Task: estimate the LDA result for Mo₂WC₃ (112̄0) (space group P6̄m2) (4.3-Å-thick slab).
Answer: surface formation energy 4.1 J/m2

Task: estimate the PBE result for MoAs (space group P6₃/mmc).
Answer: D(E) averaged from about 0.4 eV below to about 0.4 eV above EF 0.492 states/eV per atom

Task: estimate the LDA result for CdCu₂SiSe₄ (space group I4̄).
Answer: calculated largest energy gap near the Fermi level 0.341 eV and calculated occupied-unoccupied gap 0.341 eV

Task: estimate the PBE result for ZrTa2C3 (space group Pmmn).
Answer: a 3.213 Å, cell parameter along the b axis 4.558 Å and c-axis length 9.649 Å

Task: estimate the PBE+D2 result for the (100) surface of ZrO2 (space group P42/nmc) (9.0 Å film).
Answer: ionization potential (IP) 5.1 eV

Q: What does PBE give for Hg incorporated on the Ga sublattice in GaSb (space group R3m) (biaxial ε∥ = -1.5% on (111), doping level 1/16)?
A: The a is 4.328 Å, the c-axis length is 10.90 Å, the ⟨d⟩ from the doped site to its 4 NNs is 2.764 Å and the volume change per atom is 0.496 %.

Task: estimate the PBE result for S incorporated on the P sublattice (site 4 of 5) in ordered Ga₀.₆Al₀.₄P (space group Cm) (1 out of 15).
Answer: substitution energy E_sub 0.5 eV

Task: estimate the RPBE result for N incorporated on the O sublattice in CuRbO (space group I4/mmm) (with 25% nitrogen).
Answer: net spin magnetization integrated over the cell 1 μ_B and largest on-site spin moment 0.181 μ_B

Task: estimate the PET-OMat-S (machine-learned potential) result for AgIn₅Li₂ (space group I4/mmm).
Answer: polycrystalline transverse sound velocity 1.489 km/s and θD from elastic constants 177.4 K

Q: What does rSCAN give for Si incorporated on the As sublattice (next to 4 Al) in Al₂GaPAs₂ (space group P3m1) (1 out of 8) (remark: doubtful: the moment doesn't fit the electron count, so bands are partly filled on this k-mesh)?
A: The net spin magnetization integrated over the cell is 0.541 μ_B and the largest on-site spin moment is 0.085 μ_B.

Q: What does PBE give for Ca₃TiCBi₂ (space group P6̄m2)?
A: The D(E) averaged from about 0.4 eV below to about 0.4 eV above EF is 0.701 states/eV per atom.

Q: What does PBE give for the (100) surface of gamma-TiCu (space group P4/nmm) (9.4 Å film)?
A: The surface formation energy is 2.0 J/m2.

Q: What does r2SCAN give for Ga₄Ti₂Y (101) (space group I4/mmm) (12.5-Å-thick slab)?
A: The work function Φ is 4.5 eV.

Task: estimate the PBE result for MgZn4O5 (space group R3m).
Answer: calculated largest energy gap near the Fermi level 0.926 eV and calculated occupied-unoccupied gap 0.926 eV
In experiments on Zn0.8Mg0.2O (alloy, wurtzite, P63mc), the optical gap is 3.75 eV (film, 300 K, nominal composition, Mg fraction 0.1725 by EDX, Tauc plot of absorption).

Q: What does HSE06 give for a sheet of Sb2Te3 (space group R-3m) (3 layers)?
A: The calculated band gap Eg is 0.5 eV.
Experiment gives bulk Sb2Te3 (tetradymite, R-3m) a band gap of 0.3 eV (298 K).

Task: estimate the PBEsol result for HfTiN2 (space group P4/mmm).
Answer: volume per atom 10 Å³ per atom

Task: estimate the PBE result for a (0001)-cut slab of Ru (approximately 9 Å thick).
Answer: a 2.721 Å, average distance from each atom to its closest neighbor 2.604 Å and vertical height h between the lowest and highest atoms 6.310 Å

Task: estimate the LDA result for C49 TiSi₂ (001) (space group Cmcm) (3.6-Å-thick slab) (remark: doubtful: it includes the strain energy of another functional's geometry).
Answer: surface formation energy 2.0 J/m2

Task: estimate the PBE result for a (001) film of CrO2 (about 7 Å thick).
Answer: largest on-site spin moment 2.966 μ_B

Q: What does MACE-MPA-0 (machine-learned potential) give for a neutral O vacancy (site 4 of 4) in ZrSc₂SrO₆ (space group Pmc2₁) (40-atom host supercell, chemical potentials taken from the elemental phases)?
A: The formation energy is 5.5 eV.

Q: What does LDA give for a neutral interstitial O atom in MoTaSe₄ (space group P6̄m2) (24-atom host supercell, chemical potentials taken from the elemental phases) (remark: doubtful: it includes the strain energy of another functional's geometry)?
A: The formation energy is -1.8 eV.

Task: estimate the PBEsol result for a neutral N vacancy (next to 3 Al and 3 Sc) in Sc3AlN4 (space group R-3m) (32-atom cell).
Answer: calculated largest energy gap near the Fermi level 0.304 eV and calculated occupied-unoccupied gap 0.000 eV

Q: What does PET-OMat-S (machine-learned potential) give for GeCSi₁₀ (space group Cm)?
A: The incompressibility is 90 GPa.

Q: What does optB88-vdW give for a freestanding sheet of ordered InSe₀.₅S₀.₅ (space group P6₃mc) (3-layer stack) (remark: doubtful)?
A: The ionization potential (IP) is 6.3 eV.